GGA-PBEsol gives the (001) face of MgAgCl$_3$ (No. 11) (17.7 Å thick film) a specific surface energy of 0.06 J/m2. r²SCAN predicts that the (001) face of Au$_3$Ga$_2$Al (No. 59) (15.7 Å thick film) has a specific surface energy of 0.76 J/m2. LDA gives the (110) face of MgRhNiIn (No. 216) (8.8 Å thick film) (remark: doubtful: it includes the strain energy of another functional's geometry) a specific surface energy of 1.53 J/m2. GGA-PBEsol gives the (100) face of TiAu$_4$ (No. 87) (9.7 Å thick film) a specific surface energy of 1.89 J/m2. r²SCAN gives the (110) surface of HgZnSeTe (Pmn21) (7.7 Å film) a specific surface energy of 0.35 J/m2. HSE gives the (001) face of Hf$_2$V$_2$C$_3$ (No. 12) (5.0 Å thick film) (remark: doubtful: it includes the strain energy of another functional's geometry) a specific surface energy of 2.62 J/m2. r²SCAN predicts that the (001) surface of AgCu (Cmmm) (6.9 Å film) has a specific surface energy of 1.30 J/m2. PET-OMat-S (machine-learned potential) predicts that the (110) face of Ti$_2$MnFe (No. 225) (4.1 Å thick film) has a specific surface energy of 2.22 J/m2. HSE predicts that the (110) surface of V4WIr5 (P4/mmm) (7.7 Å film) (remark: doubtful: it includes the strain energy of another functional's geometry) has a specific surface energy of 3.46 J/m2. SevenNet-0 (machine-learned potential) predicts that the (100) face of orthorhombic WB (4.7 Å thick film) has a specific surface energy of 2.83 J/m2. r²SCAN predicts that the (010) face of Mg$_2$C$_3$ (No. 12) (14.0 Å thick film) has a specific surface energy of 0.78 J/m2. HSE predicts that the (110) face of Ti2Ni2AlBi (I-42d) (slab thickness = 10.3 Å) (remark: doubtful: it includes the strain energy of another functional's geometry) has a specific surface energy of 1.83 J/m2. MACE-MPA-0 (machine-learned potential) predicts that the (100) surface of CoSi (Pnma) (7.9 Å film) has a specific surface energy of 2.40 J/m2. r²SCAN predicts that the (101) surface of LaTiSb2 (P4/nmm) (11.9 Å film) has a specific surface energy of 0.98 J/m2. MACE-MPA-0 (machine-learned potential) gives the (110) face of Y$_4$HfRh$_5$ (No. 123) (9.4 Å thick film) a specific surface energy of 1.13 J/m2. r²SCAN gives the (100) face of high-temperature BaGeO$_3$ (9.1 Å thick film) a specific surface energy of 0.70 J/m2. PET-OMat-S (machine-learned potential) gives the (11-20) face of In$_5$N$_3$P$_2$ (No. 160) (5.6 Å thick film) a specific surface energy of 0.69 J/m2. PET-OMAD-S (machine-learned potential) gives the (100) face of KInTe$_2$ (No. 140) (4.3 Å thick film) a specific surface energy of 0.17 J/m2. HSE predicts that the (110) face of ScCrO$_4$ (No. 141) (7.2 Å thick film) (remark: doubtful: it includes the strain energy of another functional's geometry) has a specific surface energy of 0.77 J/m2. PET-OMat-S (machine-learned potential) gives the (001) face of FePt$_2$ (No. 141) (11.5 Å thick film) a specific surface energy of 2.25 J/m2. GGA-PBEsol predicts that the (100) face of TaWO$_4$ (No. 31) (5.5 Å thick film) has a specific surface energy of 1.33 J/m2. GGA-PBEsol predicts that the (101) face of PdS (No. 131) (6.0 Å thick film) has a specific surface energy of 0.65 J/m2. PET-MAD-S 1.6 (machine-learned potential) gives the (11-20) face of Ti$_2$SnN (No. 160) (6.1 Å thick film) a specific surface energy of 1.83 J/m2. EAM (force field) predicts that the (100) face of Au$_3$Ag$_8$ (No. 12) (4.4 Å thick film) has a specific surface energy of 1.07 J/m2. PET-OMat-S+D3(BJ) (machine-learned potential) predicts that the (11-20) face of NaLi$_2$LaP$_2$ (No. 164) (10.7 Å thick film) has a specific surface energy of 1.18 J/m2. GGA-PBEsol predicts that the (110) surface of Ti3GaO (Cmcm) (11.8 Å film) has a specific surface energy of 2.27 J/m2. PET-OMat-S (machine-learned potential) predicts that the (10-10) face of Fe$_5$Sn (No. 164) (7.1 Å thick film) has a specific surface energy of 1.96 J/m2. r²SCAN gives the (10-11) face of Ba$_2$CuZn (No. 194) (11.2 Å thick film) a specific surface energy of 0.58 J/m2. PET-OMat-S (machine-learned potential) gives the (10-11) face of Li$_3$In$_2$ (No. 166) (7.8 Å thick film) a specific surface energy of 0.66 J/m2. HISS gives the (110) face of W$_3$Mo$_2$Ni (No. 38) (7.8 Å thick film) (remark: doubtful: it includes the strain energy of another functional's geometry) a specific surface energy of 3.57 J/m2. HSE12s predicts that the (110) face of MgLa$_2$Al (No. 225) (13.5 Å thick film) (remark: doubtful: it includes the strain energy of another functional's geometry) has a specific surface energy of 0.92 J/m2. PET-OMat-S (machine-learned potential) gives the (001) face of HfTiN$_2$ (No. 141) (8.7 Å thick film) a specific surface energy of 1.12 J/m2.